Computed values

YScNb2O8 in P2 was studied in DFT-PBEsol (remark: doubtful: the cell and its end members may not have kept one structure), where its ScNbO4–YNbO4 mixing energy (P2/c endmembers as reference) equals 25.52 meV per atom.